With LAK on r2SCAN geometries, we obtain for an O atom (bonded to 3 Ga; 3.31 Å from the defect) at an O vacancy (charge +2; the missing O was bonded to 2 Ga and 1 Zn; nearest metals Ga at 1.9 Å, Zn at 2.1 Å, Ga at 2.6 Å, Ga at 3.4 Å and Ga at 3.4 Å) in amorphous mixed oxide of indium, gallium and zinc in the atomic proportions 1:4:1 (remark: such values missed their lab check; a learned potential made the glass; includes a lasting rearrangement of the glass) a NQCC C_Q for ¹⁷O of 4.29 MHz.
Calculations on an O atom (bonded to 2 Ga and 1 Zn; 3.13 Å from the defect) at an O vacancy (charge +2; the missing O was bonded to 2 In and 1 Ga; nearest metals Ga at 2.4 Å, In at 2.4 Å, In at 2.4 Å, Zn at 3.0 Å and In at 3.6 Å) in amorphous mixed oxide of indium, gallium and zinc in the atomic proportions 1:2:1 with HSE06 on r2SCAN geometries (remark: such values missed their lab check; a learned potential made the glass) yield a NQCC C_Q for ¹⁷O of -4.89 MHz.
Calculations on an O atom (bonded to 2 Ga and 1 Zn; 2.90 Å from the defect) at an O vacancy (charge +2; the missing O was bonded to 2 Ga and 1 Zn; nearest metals Ga at 2.1 Å, Zn at 2.1 Å, Ga at 2.5 Å, Zn at 2.8 Å and Ga at 3.1 Å) in amorphous ternary oxide containing gallium and zinc in a mole ratio of 2 to 1 with HSE06 on r2SCAN geometries (remark: such values missed their lab check; a learned potential made the glass; includes a lasting rearrangement of the glass) yield a NQCC C_Q for ¹⁷O of 4.37 MHz.
Calculations on an O atom (bonded to 3 Ga; 2.79 Å from the defect) at an O vacancy (charge 0; the missing O was bonded to 3 Ga; nearest metals Ga at 1.7 Å, Ga at 2.2 Å, Ga at 2.2 Å, Ga at 3.4 Å and Ga at 3.5 Å) in amorphous ternary oxide containing indium and gallium in a mole ratio of 1 to 5 with HSE06 on r2SCAN geometries (remark: such values missed their lab check; a learned potential made the glass; includes a lasting rearrangement of the glass) yield a NQCC C_Q for ¹⁷O of 4.85 MHz.
Calculations on an O atom (bonded to 3 In; 1.62 Å from the defect) at interstitial H (charge -1; as a hydroxyl; nearest metals Zn at 2.5 Å, In at 2.7 Å, In at 2.9 Å, In at 2.9 Å and In at 3.1 Å) in amorphous ternary oxide containing indium and zinc in a mole ratio of 5 to 1 with LAK on r2SCAN geometries (remark: such values missed their lab check; a learned potential made the glass; it may ionize in a larger cell; metals trap two of the electrons, and in HSE06 such forms are almost never as stable as charge +1; includes a lasting rearrangement of the glass) yield a NQCC C_Q for ¹⁷O of 1.91 MHz.
Calculations on an O atom (bonded to 1 In and 2 Ga at 1.90 to 2.16 Å) in amorphous In-Ga-Zn oxide (In:Ga:Zn = 2:3:1) (defect-free, quenched sample 6) with HSE06 on r2SCAN geometries (remark: such values missed their lab check; a learned potential made the glass) yield a NQCC C_Q for ¹⁷O of 3.85 MHz.
Calculations on an O atom (of a hydroxyl; neighbours Ga at 2.01 Å (which has 4 O), Ga at 2.01 Å (3 O); H at 0.970 Å; 0.97 Å from the defect) at interstitial H (charge -1; as a hydroxyl; nearest metals Ga at 2.4 Å, Ga at 2.5 Å, Ga at 2.6 Å, Ga at 3.1 Å and Ga at 3.2 Å) in amorphous ternary oxide containing gallium and zinc in a mole ratio of 5 to 1 with DFT-r2SCAN (remark: such values missed their lab check; a learned potential made the glass; metals trap two of the electrons; includes a lasting rearrangement of the glass) yield a NQCC C_Q for ¹⁷O of -6.76 MHz and an electric-field-gradient (EFG) asymmetry η of 0.43.
With LAK on r2SCAN geometries, we obtain for an O atom (bonded to 3 In; 2.66 Å from the defect) at interstitial H (charge -1; as H on metal; nearest metals In at 1.9 Å, In at 2.2 Å, Ga at 2.8 Å, Zn at 2.9 Å and In at 2.9 Å) in amorphous mixed oxide of indium, gallium and zinc in the atomic proportions 3:1:1 (remark: such values missed their lab check; a learned potential made the glass; usually not the lowest form at this charge) a NQCC C_Q for ¹⁷O of 4.38 MHz.
Calculations on an O atom (bonded to 2 In and 1 Ga at 1.82 to 2.12 Å) in amorphous ternary oxide containing indium and gallium in a mole ratio of 1 to 2 (pristine structure from quench run 6) with DFT-r2SCAN (remark: such values missed their lab check; a learned potential made the glass) yield a NQCC C_Q for ¹⁷O of 4.97 MHz and an electric-field-gradient (EFG) asymmetry η of 0.42.
With LAK on r2SCAN geometries, we obtain for an O atom (of a hydroxyl; neighbours In at 2.01 Å (which has 5 O), In at 2.16 Å (6 O), In at 2.49 Å (5 O); H at 1.043 Å; 1.04 Å from the defect) at interstitial H (charge +1; as a hydroxyl; nearest metals In at 2.5 Å, In at 2.6 Å, In at 2.6 Å, In at 2.7 Å and In at 3.2 Å) in amorphous mixed oxide of indium, gallium and zinc in the atomic proportions 10:1:1 (remark: such values missed their lab check; a learned potential made the glass; the sign means little, as η is near 1) a NQCC C_Q for ¹⁷O of -3.58 MHz and an electric-field-gradient (EFG) asymmetry η of 0.80.
With DFT-r2SCAN, we obtain for an O atom (bonded to 3 Ga; 3.61 Å from the defect) (the lower in coupling of 2 such) at interstitial H (charge -1; as a hydroxyl; nearest metals Ga at 2.3 Å, Ga at 2.5 Å, Ga at 2.7 Å, Ga at 2.8 Å and Ga at 3.0 Å) in non-crystalline Ga<sub>2</sub>O<sub>3</sub> (remark: such values missed their lab check; a learned potential made the glass; metals trap two of the electrons; includes a lasting rearrangement of the glass) a NQCC C_Q for ¹⁷O of 4.70 MHz and an electric-field-gradient (EFG) asymmetry η of 0.82.
With LAK on r2SCAN geometries, we obtain for an O atom (neighbours Ga at 1.89 Å (which has 4 O), Zn at 1.93 Å (3 O), Ga at 1.96 Å (5 O); 2.99 Å from the defect) at an O vacancy (charge 0; the missing O was bonded to 2 Ga and 1 Zn; nearest metals Ga at 1.5 Å, Ga at 1.6 Å, Zn at 1.9 Å, Ga at 3.5 Å and Zn at 3.5 Å) in amorphous In-Ga-Zn oxide (In:Ga:Zn = 1:3:2) (remark: such values missed their lab check; a learned potential made the glass) a NQCC C_Q for ¹⁷O of 4.74 MHz and an electric-field-gradient (EFG) asymmetry η of 0.23.